Computed values

* Rb2LiAlF6 in Fm-3m: r²SCAN formation energy per atom -3.45 eV per atom
* YbPtIn in Pnma: r²SCAN formation energy per atom -1.03 eV per atom